{"compound": "surface product of WF6 + N-H* → N-WF5* + HF on a-Si3N4 with 4.3 NH2 and 4.3 NH sites per square nanometer", "system": "H2 adsorbed, 1.16 nm² cell, gas at 10 Pa", "method": "transition-state theory on r²SCAN+rVV10", "remark": "not checked against measurements; one patch of a glass that a learned potential made; the precursor's own reaction is doubtful; the slab has a lower form", "log10 of the equilibrium fractional coverage by the intact molecule, ignoring reactions (250 °C)": -7.7}
{"compound": "W(110) (clean surface)", "system": "tris(dimethylamino)silane adsorbed on a full inhibitor layer of butanethiol (bound by BuSH → C4H9* + S* + ½ H2; 2.7 per nm²), less one molecule per cell,, 1.48 nm² cell, gas at 10 Pa", "method": "transition-state theory on optB88-vdW//r²SCAN+rVV10", "remark": "not checked against measurements; with estimated vibrations", "log10 of the equilibrium fractional coverage by the intact molecule, ignoring reactions (250 °C)": -4.6}